Compound; Space group; Case; Functional; Formation energy per atom [eV atom⁻¹]
Gd₂SnRuO₇; Fd3̄m, No. 227; randomly substituted solid solution; r2SCAN; -2.6
UFeSi; Pnma, No. 62; -; r2SCAN; -0.4
BₓNi₁₋ₓAs (x = 0.867); F4̄3m, No. 216; randomly substituted solid solution; r2SCAN; 0.0
KTl₂ReBr₈; P2/m, No. 10; -; r²SCAN+rVV10; -0.8
Ti5NbO12; C2/m; -; r2SCAN; -3.2
InV₂O₅; Cmcm, No. 63; -; r2SCAN; -2.4
Ag4HgSi2S7; Cc; -; r2SCAN; -0.4
LaₓY₁₋ₓVO₄ (x = 0.125); I4₁/amd, No. 141; randomly substituted solid solution; r2SCAN; -3.3
Hf₃O₃N₂; Cm, No. 8; -; r2SCAN; -3.0
Al₃.₇₇₈In₀.₂₂₂C₃; R3̄m, No. 166; randomly substituted solid solution; r2SCAN; -0.1
(NbₓSb₁₋ₓ)₂O₅ (x = 0.75); C2/c, No. 15; randomly substituted solid solution; r2SCAN; -2.5
Ti₄MoC₄; I4/m, No. 87; -; r2SCAN; -0.8
Bi₂TeO₆; Cmce, No. 64; -; r2SCAN; -1.3
CuInₓB₁₋ₓSe₂ (x = 0.5); I4̄2d, No. 122; randomly substituted solid solution; r2SCAN; -0.3
MnNb₃O₆; C2/m, No. 12; -; r2SCAN; -2.5
C₉H₆O₈Pb₂; P1̄, No. 2; -; r²SCAN+rVV10; -0.8